| formula | case | method | F···Al separation in the additional bonding contact between the reactants [angstrom] | F-Al MBO (additional reactant–reactant bond) | Hirshfeld partial charge summed over the first reactant's atoms [e] | net unpaired spin population on the atoms from the first reactant |
|---|---|---|---|---|---|---|
| the reactant complex of the gas-phase ligand exchange RhHF5 + AlH3 → RhH2F4 + AlH2F | quartet | ωB97X-D3(BJ) | 1.91 | 0.46 | -0.11 | 2.03 |